Task: estimate the DFT (r2SCAN) result for Sr2Ca3Ge4 (P21/c).
Answer: germanium 4s occupation number per atom 1.6, Ge 4s-band center vs. E_F (occupied states) -7.75 eV, germanium 4p occupation number per atom 3.8 and Ge 4p-band center vs. E_F (occupied states) -1.48 eV

Task: estimate the r2SCAN+rVV10 result for C12H5Cl2N5O7 (P-1).
Answer: nitrogen 2p occupation number per atom 2.2, occupied N 2p band centre relative to the VBM -6.68 eV, chlorine 3p occupation number per atom 5.0 and occupied Cl 3p band centre relative to the VBM -2.85 eV

Task: estimate the DFT (r2SCAN) result for Hf1 S1 Sb1 (C2/m).
Answer: hafnium 5d occupation number per atom 2.9, antimony 5s occupation number per atom 1.7, Sb 5s-band center vs. E_F (occupied states) -9.44 eV, antimony 5p occupation number per atom 3.4, Sb 5p-band center vs. E_F (occupied states) -3.01 eV and sulfur 3p occupation number per atom 4.5

Task: estimate the DFT (r2SCAN) result for Al1 Hf4 S8 (F-43m).
Answer: aluminum 3p occupation number per atom 1.5, hafnium 5d occupation number per atom 2.8, sulfur 3p occupation number per atom 4.6 and S 3p-band center vs. E_F (occupied states) -4.53 eV

Task: estimate the r2SCAN+rVV10 result for Br6 Ce1 Li2 (P-31m).
Answer: cerium 5d occupation number per atom 2.0, cerium 4f occupation number per atom 1.0, occupied Ce 4f band centre relative to the VBM -0.57 eV, bromine 4p occupation number per atom 5.4 and occupied Br 4p band centre relative to the VBM -1.12 eV

Q: What does DFT (r2SCAN) give for Fe1 Ni2 Te2 (P2_1/m)?
A: The tellurium 5p occupation number per atom is 4.4 and the Te 5p-band center vs. E_F (occupied states) is -4.40 eV.

Task: estimate the DFT (r2SCAN) result for Pt4 Ti2 Zn3 (C2/m).
Answer: titanium 3d occupation number per atom 3.0, Ti 3d-band center vs. E_F (occupied states) -2.84 eV, platinum 5d occupation number per atom 9.1, Pt 5d-band center vs. E_F (occupied states) -4.16 eV, zinc 3d occupation number per atom 10 and Zn 3d-band center vs. E_F (occupied states) -7.85 eV

Q: What does DFT (r2SCAN) give for CaAu6Zn4 (P-6m2)?
A: The gold 5d occupation number per atom is 9.8, the Au 5d-band center vs. E_F (occupied states) is -4.82 eV, the zinc 3d occupation number per atom is 10 and the Zn 3d-band center vs. E_F (occupied states) is -7.73 eV.

Q: What does r2SCAN+rVV10 give for Na2Cr2TiTe6 (C2/m)?
A: The chromium 3d occupation number per atom is 4.8, the Cr 3d-band center vs. E_F (occupied states) is -2.59 eV, the titanium 3d occupation number per atom is 2.7, the Ti 3d-band center vs. E_F (occupied states) is -2.81 eV, the tellurium 5s occupation number per atom is 1.8 and the Te 5s-band center vs. E_F (occupied states) is -11.43 eV.

Q: What does DFT (r2SCAN) give for Ge1 O3 Sn1 (R-3)?
A: The tin 5s occupation number per atom is 1.6, the occupied Sn 5s band centre relative to the VBM is -4.27 eV, the tin 5p occupation number per atom is 1.1, the occupied Sn 5p band centre relative to the VBM is -3.57 eV, the germanium 4s occupation number per atom is 0.5 and the occupied Ge 4s band centre relative to the VBM is -9.07 eV.

Task: estimate the DFT (r2SCAN) result for LAO (Imma).
Answer: oxygen 2p occupation number per atom 5.0 and occupied O 2p band centre relative to the VBM -2.15 eV

Q: What does DFT (r2SCAN) give for Ag8 Ca19 N7 (Fm-3m)?
A: The silver 4d occupation number per atom is 9.9, the Ag 4d-band center vs. E_F (occupied states) is -4.67 eV, the nitrogen 2p occupation number per atom is 4.9 and the N 2p-band center vs. E_F (occupied states) is -2.19 eV.

Task: estimate the r2SCAN+U result for Ba2 Ca1 O14 Si4 V2 (P1).
Answer: barium 5p occupation number per atom 5.9, occupied Ba 5p band centre relative to the VBM -12.68 eV, vanadium 3d occupation number per atom 3.2, occupied V 3d band centre relative to the VBM -2.29 eV, silicon 3p occupation number per atom 0.9 and occupied Si 3p band centre relative to the VBM -6.83 eV

Q: What does DFT (r2SCAN) give for NbCoRhPt (Pmmm)?
A: The platinum 5d occupation number per atom is 8.8 and the Pt 5d-band center vs. E_F (occupied states) is -4.40 eV.

Task: estimate the DFT (r2SCAN) result for Fe5Pd6Au (Immm).
Answer: iron 3d occupation number per atom 6.5, Fe 3d-band center vs. E_F (occupied states) -3.41 eV, palladium 4d occupation number per atom 9.3, Pd 4d-band center vs. E_F (occupied states) -3.35 eV, gold 5d occupation number per atom 9.7 and Au 5d-band center vs. E_F (occupied states) -4.80 eV

Q: What does r2SCAN+rVV10 give for Ag2 Br2 Cl1 Rb1 (P2_1/m)?
A: The chlorine 3p occupation number per atom is 5.7 and the occupied Cl 3p band centre relative to the VBM is -1.95 eV.

Task: estimate the r2SCAN+U result for Ba1 Dy1 Fe4 O7 (P2_1).
Answer: barium 5p occupation number per atom 5.9, occupied Ba 5p band centre relative to the VBM -12.58 eV, dysprosium 5d occupation number per atom 1.2, occupied Dy 5d band centre relative to the VBM -4.32 eV, iron 3d occupation number per atom 6.1 and occupied Fe 3d band centre relative to the VBM -4.25 eV

Q: What does DFT (r2SCAN) give for Pd1 Pt1 Sb2 Sc2 (Pm)?
A: The antimony 5s occupation number per atom is 1.6, the occupied Sb 5s band centre relative to the VBM is -10.30 eV, the antimony 5p occupation number per atom is 3.8 and the occupied Sb 5p band centre relative to the VBM is -3.62 eV.

Task: estimate the DFT (r2SCAN) result for Nb14 W1 Zr1 (Cmmm).
Answer: zirconium 4d occupation number per atom 3.1, Zr 4d-band center vs. E_F (occupied states) -1.68 eV, niobium 4d occupation number per atom 4.2, Nb 4d-band center vs. E_F (occupied states) -1.66 eV, tungsten 5d occupation number per atom 4.9 and W 5d-band center vs. E_F (occupied states) -1.82 eV

Q: What does DFT (r2SCAN) give for Tl3Mg2ZnF9 (P-3m1)?
A: The thallium 6s occupation number per atom is 1.9, the occupied Tl 6s band centre relative to the VBM is -1.88 eV, the thallium 6p occupation number per atom is 0.5, the occupied Tl 6p band centre relative to the VBM is -3.64 eV, the zinc 3d occupation number per atom is 10 and the occupied Zn 3d band centre relative to the VBM is -4.13 eV.

Q: What does r2SCAN+rVV10 give for Ge3 Se4 Sn1 (Pmn2_1)?
A: The tin 5s occupation number per atom is 1.8, the occupied Sn 5s band centre relative to the VBM is -6.10 eV, the tin 5p occupation number per atom is 1.8, the germanium 4s occupation number per atom is 1.8, the occupied Ge 4s band centre relative to the VBM is -7.16 eV and the germanium 4p occupation number per atom is 2.0.

Task: estimate the r2SCAN+U result for Co1 O24 P6 Sn2 V3 (P1).
Answer: cobalt 3d occupation number per atom 7.2, occupied Co 3d band centre relative to the VBM -2.42 eV, tin 5s occupation number per atom 1.8, occupied Sn 5s band centre relative to the VBM -3.70 eV, tin 5p occupation number per atom 0.9 and occupied Sn 5p band centre relative to the VBM -3.87 eV

Q: What does DFT (r2SCAN) give for Pt2 Rh1 Ta1 (P4/mmm)?
A: The tantalum 5d occupation number per atom is 3.7, the Ta 5d-band center vs. E_F (occupied states) is -4.36 eV, the rhodium 4d occupation number per atom is 8.3, the Rh 4d-band center vs. E_F (occupied states) is -3.35 eV, the platinum 5d occupation number per atom is 8.9 and the Pt 5d-band center vs. E_F (occupied states) is -4.54 eV.

Q: What does r2SCAN+rVV10 give for C14H19NO (C2)?
A: The nitrogen 2p occupation number per atom is 4.2 and the occupied N 2p band centre relative to the VBM is -5.02 eV.